DFT results

[HSE06+D3(BJ)] Ga₄Se₃S (space group No. 31), neutral selenium vacancy (site 2 of 3), pure-element reservoirs, 32-atom supercell (remark: doubtful: it includes the strain energy of another functional's geometry): defect formation energy = 3.4 eV
[MACE-MPA-0 (machine-learned potential)] MgCd2Hg2S5 (space group Imm2), neutral Hg vacancy (site 2 of 2), 30-atom cell, from the pure elements: defect formation energy = 2.0 eV
[r2SCAN+rVV10] BaTiO₃ (space group No. 12), neutral oxygen vacancy (site 2 of 3), pure-element reservoirs, 30-atom supercell (remark: doubtful: it includes the strain energy of another functional's geometry): defect formation energy = 6.1 eV
[SevenNet-0 (machine-learned potential)] Cu₂O₃ (space group No. 65), neutral copper vacancy (site 2 of 3), in the copper-rich limit, using a cell of 30 atoms: defect formation energy = 3.6 eV